formula	case	theory	remark	BDE at 0 K [eV]
reaction ReOF$_2$(g) → ReOF(g) + F(g)	-	r²SCAN-D4//ωB97X-D3(BJ)	not checked against measurements	5.60
the gas-phase dissociation Ti(NH2)2(NMe2) → Ti(NH2)2 + NMe2	-	CCSD(T)//ωB97X-D3(BJ)	not checked against measurements	3.86
reaction AlF(OH)$_2$(g) → Al(OH)$_2$(g) + F(g)	-	B2GP-PLYP-D3(BJ)//ωB97X-D3(BJ)	not checked against measurements	6.71
the gas-phase dissociation GeF3 → GeF2 + F	-	B2GP-PLYP-D3(BJ)//ωB97X-D3(BJ)	not checked against measurements	2.86
gas-phase dissociation Ru(allyl)2(CO)2 → Ru(allyl)2(CO) + CO	-	r²SCAN-D4//ωB97X-D3(BJ)	not checked against measurements	1.70
gas-phase dissociation Ru(tBu-dad) → Ru + tBu-dad	tBu-dad: 1,4-di-tert-butyl-1,4-diazabutadiene	PBE0-D3(BJ)//ωB97X-D3(BJ)	not checked against measurements; a ground state's spin is unsure; an atom's spin-orbit lowering may be too small	2.39
cleavage of the Al(NCO)$_2$–NCO bond in gas-phase Al(NCO)$_3$	-	r²SCAN-D4//ωB97X-D3(BJ)	not checked against measurements	5.11
gas-phase dissociation WOCl4(OMe2) → WOCl4 + Me2O	-	PBE0-D3(BJ)//ωB97X-D3(BJ)	not checked against measurements	0.65
gas-phase dissociation AgCl(PMe3) → AgCl + PMe3	-	PBE0-D3(BJ)//ωB97X-D3(BJ)	not checked against measurements	1.93
gas-phase dissociation InF3(PMe3) → InF3 + PMe3	-	ωB97M-V//ωB97X-D3(BJ)	not checked against measurements	1.61
the gas-phase dissociation AlMe3(SMe2) → AlMe3 + Me2S	-	B2GP-PLYP-D3(BJ)//ωB97X-D3(BJ)	not checked against measurements	0.75
the gas-phase dissociation GeH3(NEtMe) → GeH3 + NEtMe	-	r²SCAN-D4//ωB97X-D3(BJ)	not checked against measurements	2.68
gas-phase dissociation MoOCl(OiPr) → MoO(OiPr) + Cl	-	ωB97M-V//ωB97X-D3(BJ)	not checked against measurements	4.37
gas-phase dissociation AlH2(vinyl) → AlH2 + C2H3	-	B2GP-PLYP-D3(BJ)//ωB97X-D3(BJ)	not checked against measurements	3.88
the gas-phase dissociation FeH(CO)4 → Fe(CO)4 + H	-	B2GP-PLYP-D3(BJ)//ωB97X-D3(BJ)	not checked against measurements; a ground state's spin is unsure; spin-contaminated	3.09
reaction TaH$_2$F$_2$(g) → TaHF$_2$(g) + H(g)	-	CCSD(T)//ωB97X-D3(BJ)	not checked against measurements; a ground state's spin is unsure	3.04
the gas-phase dissociation SiF2(NEtMe) → SiF(NEtMe) + F	-	ωB97M-V//ωB97X-D3(BJ)	not checked against measurements	4.32
gas-phase dissociation SiMe(NH2)2 → Si(NH2)2 + CH3	-	r²SCAN-D4//ωB97X-D3(BJ)	not checked against measurements	1.71
the gas-phase dissociation CF3CH2 → CF3 + CH2	parent molecule: 2,2,2-trifluoroethyl radical	CCSD(T)//ωB97X-D3(BJ)	not checked against measurements	4.58
the gas-phase dissociation ZrCl(OEt) → ZrCl + OEt	-	PBE0-D3(BJ)//ωB97X-D3(BJ)	not checked against measurements; a ground state's spin is unsure; a structure keeps a stray imaginary mode	5.01
the gas-phase dissociation Ti(NH2)(NMe2)2 → Ti(NMe2)2 + NH2	-	PBE0-D3(BJ)//ωB97X-D3(BJ)	not checked against measurements	3.98
the gas-phase dissociation LaH(vinyl)2 → La(vinyl)2 + H	-	ωB97M-V//ωB97X-D3(BJ)	not checked against measurements	3.07
reaction IrH(PF$_3$)(g) → Ir(PF$_3$)(g) + H(g)	-	PBE0-D3(BJ)//ωB97X-D3(BJ)	not checked against measurements; includes a large, rough spin-orbit shift	2.69
gas-phase dissociation V(NEtMe) → V + NEtMe	-	CCSD(T)//ωB97X-D3(BJ)	not checked against measurements; a ground state's spin is unsure	2.98